Computed values

amorphous InGaZnO4 with a low mass density of 5.53 g cm⁻³, Zn atom (bonded to 4 O; 3.10 Å from the defect) at interstitial H (charge +1; as a hydroxyl; nearest metals In at 2.6 Å, In at 2.6 Å, Ga at 2.8 Å, Zn at 3.1 Å and In at 3.1 Å) | r2SCAN (remark: such values missed their lab check; a learned potential made the glass; includes a lasting rearrangement of the glass) | quadrupole coupling C_Q of ⁶⁷Zn 24.3 MHz | field-gradient asymmetry η 0.60
amorphous In-Ga-Zn oxide (In:Ga:Zn = 1:3:2), Zn atom (bonded to 4 O; 3.48 Å from the defect) (the lower in coupling of 2 such) at an O vacancy (charge 0; the missing O was bonded to 3 Ga; nearest metals Ga at 1.4 Å, Ga at 1.7 Å, Ga at 1.9 Å, Zn at 3.5 Å and Zn at 3.5 Å) | r2SCAN (remark: such values missed their lab check; a learned potential made the glass) | quadrupole coupling C_Q of ⁶⁷Zn 7.5 MHz | field-gradient asymmetry η 0.60
amorphous InGaZnO_x (In/Ga/Zn molar ratio 2/2/1), Zn atom (bonded to 4 O at 1.99 to 2.10 Å), defect-free quenched configuration #5 | HSE06 on r²SCAN geometries (remark: such values missed their lab check; a learned potential made the glass) | quadrupole coupling C_Q of ⁶⁷Zn -15.2 MHz
amorphous In-Zn oxide (In:Zn = 1:1), Zn atom (bonded to 4 O at 1.92 to 2.02 Å), defect-free, quenched sample 3 | r²SCAN with semicore states (remark: such values missed their lab check; a learned potential made the glass) | quadrupole coupling C_Q of ⁶⁷Zn 23.0 MHz
amorphous ternary oxide containing indium and zinc in a mole ratio of 1 to 3, Zn atom (bonded to 5 O at 1.98 to 2.46 Å), defect-free quenched configuration #1 | LAK on r²SCAN geometries (remark: such values missed their lab check; a learned potential made the glass) | quadrupole coupling C_Q of ⁶⁷Zn 10.3 MHz
amorphous Ga-Zn oxide (Ga:Zn = 1:5), Zn atom (bonded to 4 O at 1.89 to 2.01 Å), defect-free, quenched sample 1 | HSE06 on r²SCAN geometries (remark: such values missed their lab check; a learned potential made the glass) | quadrupole coupling C_Q of ⁶⁷Zn -16.9 MHz
amorphous ternary oxide containing indium and zinc in a mole ratio of 1 to 2, Zn atom (bonded to 4 O; 3.51 Å from the defect) at an O vacancy (charge 0; the missing O was bonded to 2 In and 2 Zn; nearest metals Zn at 1.7 Å, In at 1.8 Å, In at 2.1 Å, Zn at 2.9 Å and Zn at 3.5 Å) | r2SCAN (remark: such values missed their lab check; a learned potential made the glass; it may ionize in a larger cell) | quadrupole coupling C_Q of ⁶⁷Zn -12.6 MHz | field-gradient asymmetry η 0.53
amorphous InGaZnO_x (In/Ga/Zn molar ratio 1/3/6), Zn atom (bonded to 4 O; 2.76 Å from the defect) at an O vacancy holding two H (charge 0; as two H on metals; the missing O was bonded to 1 Ga and 3 Zn; nearest metals Zn at 2.0 Å, Zn at 2.1 Å, Ga at 2.6 Å, Zn at 2.8 Å and Zn at 3.3 Å) | LAK on r²SCAN geometries (remark: such values missed their lab check; a learned potential made the glass) | quadrupole coupling C_Q of ⁶⁷Zn 20.2 MHz
amorphous InGaZnO_x (In/Ga/Zn molar ratio 1/1/2), Zn atom (bonded to 5 O at 2.01 to 2.13 Å), defect-free quenched configuration #4 | r2SCAN (remark: such values missed their lab check; a learned potential made the glass) | quadrupole coupling C_Q of ⁶⁷Zn 23.6 MHz | field-gradient asymmetry η 0.06
amorphous In-Ga-Zn oxide (In:Ga:Zn = 4:1:1), Zn atom (neighbours O at 1.96, 2.04 and 2.04 Å; H at 1.75 Å; nearest metal In at 3.01 Å; 1.75 Å from the defect) at an O vacancy holding two H (charge 0; as two H on metals; the missing O was bonded to 2 In, 1 Ga and 1 Zn; nearest metals Ga at 2.0 Å, In at 2.4 Å, Zn at 2.4 Å, In at 2.5 Å and In at 3.2 Å) | HSE06 on r²SCAN geometries (remark: such values missed their lab check; a learned potential made the glass) | quadrupole coupling C_Q of ⁶⁷Zn -16.9 MHz | field-gradient asymmetry η 0.70
amorphous Ga-Zn oxide (Ga:Zn = 5:1), Zn atom (bonded to 5 O; 3.56 Å from the defect) at an O vacancy (charge 0; the missing O was bonded to 2 Ga and 2 Zn; nearest metals Ga at 1.5 Å, Ga at 1.7 Å, Zn at 2.5 Å, Zn at 2.6 Å and Ga at 3.3 Å) | HSE06 on r²SCAN geometries (remark: such values missed their lab check; a learned potential made the glass) | quadrupole coupling C_Q of ⁶⁷Zn 23.7 MHz
amorphous ternary oxide containing indium and zinc in a mole ratio of 1 to 5, Zn atom (bonded to 5 O at 1.99 to 2.21 Å), defect-free quenched configuration #1 | r2SCAN (remark: such values missed their lab check; a learned potential made the glass; the sign means little, as η is near 1) | quadrupole coupling C_Q of ⁶⁷Zn 11.7 MHz | field-gradient asymmetry η 0.97
amorphous In-Ga-Zn oxide (In:Ga:Zn = 5:1:6), Zn atom (bonded to 5 O; to 4 O without the defect; 2.38 Å from the defect) at interstitial H (charge -1; as a hydroxyl; nearest metals In at 2.2 Å, Zn at 2.4 Å, Zn at 2.5 Å, In at 2.5 Å and In at 2.9 Å) | HSE06 on r²SCAN geometries (remark: such values missed their lab check; a learned potential made the glass; metals trap two of the electrons, and in HSE06 such forms are almost never as stable as charge +1; includes a lasting rearrangement of the glass) | quadrupole coupling C_Q of ⁶⁷Zn 15.6 MHz
amorphous InGaZnO_x (In/Ga/Zn molar ratio 3/1/2), Zn atom (bonded to 5 O at 1.96 to 2.32 Å), defect-free quenched configuration #7 | r2SCAN (remark: such values missed their lab check; a learned potential made the glass) | quadrupole coupling C_Q of ⁶⁷Zn -16.5 MHz | field-gradient asymmetry η 0.66
amorphous InGaZnO_x (In/Ga/Zn molar ratio 3/1/1), Zn atom (bonded to 4 O at 1.95 to 2.04 Å), defect-free quenched configuration #4 | HSE06 on r²SCAN geometries (remark: such values missed their lab check; a learned potential made the glass) | quadrupole coupling C_Q of ⁶⁷Zn -14.8 MHz
amorphous InGaZnO_x (In/Ga/Zn molar ratio 2/1/1), Zn atom (bonded to 4 O; 2.30 Å from the defect) at interstitial H (charge -1; as H on metal; nearest metals In at 1.8 Å, Zn at 1.9 Å, Zn at 1.9 Å, Zn at 2.3 Å and Ga at 3.2 Å) | r2SCAN (remark: such values missed their lab check; a learned potential made the glass; usually not the lowest form at this charge) | quadrupole coupling C_Q of ⁶⁷Zn 15.2 MHz | field-gradient asymmetry η 0.51